When a Ga atom (neighbours O at 1.83, 1.84 and 1.90 Å; H at 1.79 Å; nearest metal Ga at 2.97 Å; 1.79 Å from the defect) with the most spin in its sphere at an O vacancy holding two H (charge +1; as H2; the missing O was bonded to 4 Ga; nearest metals Ga at 1.9 Å, Ga at 2.2 Å, Ga at 2.3 Å, Ga at 2.3 Å and Ga at 3.3 Å) in In-Ga-O in the amorphous phase (In:Ga at. ratio 1:2) is calculated with LAK on r²SCAN geometries (remark: not checked against measurements; a learned potential made the glass; the isotropic part lacks core polarization; this form is never the stable one in HSE06), the isotropic ⁶⁹Ga hyperfine coupling is 1824 MHz, the principal ⁶⁹Ga hyperfine value (smallest in size) is 1753 MHz, the principal ⁶⁹Ga hyperfine value (middle in size) is 1756 MHz and the principal ⁶⁹Ga hyperfine value (largest in size) is 1962 MHz.
When randomly deposited and annealed oxygen on BCC W(110) (surface density 4.4 atoms/nm²) (sample-averaged (N = 2), 114 Å² surface area per cell) is calculated with r²SCAN + Boltzmann transport (remark: this method missed its lab check), the diffuseness 1 - p of electron scattering (share of drift momentum lost, 0 if specular) is 0.563, the added resistivity times thickness per surface of a thick film (averaged over current directions) is 8.18 μΩ cm nm, the added resistivity times thickness per surface of a thick film (current along [001]) is 10.25 μΩ cm nm and the added resistivity times thickness per surface of a thick film (current along [1-10]) is 6.12 μΩ cm nm.